Crystal & System & Theory & Remark & Quadrupole coupling C_Q of ¹⁷O [MHz] \\
\hline
a-InGaZnO$_4$ at a low density of 4.75 g/cm³ & O atom (bonded to 2 In and 1 Ga; 2.67 Å from the defect) at interstitial H (charge -1; as H on metal; nearest metals In at 1.9 Å, In at 1.9 Å, Ga at 3.2 Å, Ga at 3.2 Å and Zn at 3.3 Å) & HSE06 on r2SCAN geometries & such values missed their lab check; a learned potential made the glass; usually not the lowest form at this charge; includes a lasting rearrangement of the glass & 4.19 \\